First-principles data

formula, symmetry, method, bulk modulus B [GPa]
ordered BaHf0.5Ti0.5O3, Fm-3m, DFT-r2SCAN, 176
Ti-Ta-V-W compound TiTa4VW4, R-3m, DFT-r2SCAN, 225
Hf2InB (hafnium indium boride), P6_3/mmc, DFT-r2SCAN, 109
Th2SnO2, I4/mmm, DFT-r2SCAN, 112
Ti7SnO (titanium tin oxide), P3m1, DFT-r2SCAN, 135
CdGeIn2N4, Pmn2_1, DFT-r2SCAN, 150
Nb-Be compound Nb2Be, I4/mcm, DFT-r2SCAN, 171
ZrReSi (zirconium rhenium silicide), P4_122, DFT-r2SCAN, 203